Computed values

PBEsol gives CoTi2Si2 [C2/m] a mean density of states in a window of roughly ±0.2 eV centred on EF of 0.759 states/eV per atom.
PBEsol predicts that Co4CuIn [F-43m] (spins tetrahedral) (remark: doubtful) has a mean density of states in a window of roughly ±0.2 eV centred on EF of 1.605 states/eV per atom.
r2SCAN+D3(BJ) predicts that Ti2SnSe6 [P-31m] (at 1 GPa) has a mean density of states in a window of roughly ±0.2 eV centred on EF of 0.216 states/eV per atom.
r2SCAN predicts that Cs2In2Bi2S [I4/mmm] has a mean density of states in a window of roughly ±0.2 eV centred on EF of 0.447 states/eV per atom.
HSE06 gives SrTaB4 [P6/mmm] a mean density of states in a window of roughly ±0.2 eV centred on EF of 0.222 states/eV per atom.
HSE06 predicts that Pd4NiCuGa2 [P4/mmm] has a mean density of states in a window of roughly ±0.2 eV centred on EF of 0.300 states/eV per atom.
WC predicts that La3Cu [Imm2] has a mean density of states in a window of roughly ±0.2 eV centred on EF of 1.171 states/eV per atom and an average vF of 2.645 10⁵ m/s.
r2SCAN predicts that Lu4AsTe3 [Cmmm] (at 1 GPa) has a mean density of states in a window of roughly ±0.2 eV centred on EF of 0.377 states/eV per atom.
PBEsol predicts that Au3BiS4 [C2/m] has a mean density of states in a window of roughly ±0.2 eV centred on EF of 0.235 states/eV per atom.
vdW-DF predicts that NbVBr6 [Fm-3m] (at 2 GPa) has a mean density of states in a window of roughly ±0.2 eV centred on EF of 0.533 states/eV per atom, a spin polarization around the Fermi energy of -76.70 % and a highest spin magnetic moment among all atomic sites of 2.575 Bohr magnetons.
HSE03 predicts that BaYCu2Pb2 [P-3m1] has a mean density of states in a window of roughly ±0.2 eV centred on EF of 0.389 states/eV per atom.
LDA gives Sr4Zn [I4/mmm] (-1.2% biaxial strain in the (100) plane) a mean density of states in a window of roughly ±0.2 eV centred on EF of 0.815 states/eV per atom, an elastic strain energy of 2.062 meV/atom and a mean biaxial stress (tension positive) of -0.696 GPa.
LDA predicts that Co3In2B2 [Cmmm] has a mean density of states in a window of roughly ±0.2 eV centred on EF of 0.648 states/eV per atom and a highest spin magnetic moment among all atomic sites of 0.000 Bohr magnetons.
LAK gives CrRuFeGa [F-43m] a mean density of states in a window of roughly ±0.2 eV centred on EF of 0.928 states/eV per atom, an average vF of 2.399 10⁵ m/s, a spin polarization around the Fermi energy of -15.59 % and a highest spin magnetic moment among all atomic sites of 2.893 Bohr magnetons.
r2SCAN gives TiSiGe [Fdd2] (+2% uniaxial strain along [100]) a mean density of states in a window of roughly ±0.2 eV centred on EF of 0.332 states/eV per atom and a σ_uniaxial (tensile > 0) of 4.676 GPa.
v2-sregTM gives ordered Cd0.5Mg0.5S0.5Te0.5 [I-4m2] (remark: doubtful: the average over energy may be far from the value at the Fermi level itself, and can even change the other way) a mean density of states in a window of roughly ±0.2 eV centred on EF of 0.061 states/eV per atom.
vdW-DF2 predicts that Ti3Sn [Pm-3m] (+1.6% biaxial strain in the (001) plane, other dimensions held) (remark: doubtful: the average over energy may be far from the value at the Fermi level itself, and can even change the other way) has a mean density of states in a window of roughly ±0.2 eV centred on EF of 1.709 states/eV per atom.
LDA predicts that Hf4C2AsS [P-6m2] (+1% uniaxial strain along [0001]) has a mean density of states in a window of roughly ±0.2 eV centred on EF of 0.338 states/eV per atom.
AM05 predicts that PbAl2SnO6 [P4/mmm] (on the lattice of BaAl2SnO6) has a mean density of states in a window of roughly ±0.2 eV centred on EF of 0.270 states/eV per atom.
HSE06 predicts that Ba2Pt3CuSn4 [P-4m2] (at 1.5 GPa) has a mean density of states in a window of roughly ±0.2 eV centred on EF of 0.411 states/eV per atom.
r2SCAN gives CuAuSn8 [C222] (+0.8% biaxial strain in the (010) plane) (remark: doubtful) a mean density of states in a window of roughly ±0.2 eV centred on EF of 0.431 states/eV per atom.
r2SCAN predicts that Mg3Y3PtAuAl [P-6] (remark: doubtful) has a mean density of states in a window of roughly ±0.2 eV centred on EF of 0.697 states/eV per atom.
HSE06 gives Ni5PbSi [P4/mmm] a mean density of states in a window of roughly ±0.2 eV centred on EF of 0.136 states/eV per atom.
rMS-RPBEl gives Zr2Ta3Cr [R-3m] a mean density of states in a window of roughly ±0.2 eV centred on EF of 1.440 states/eV per atom.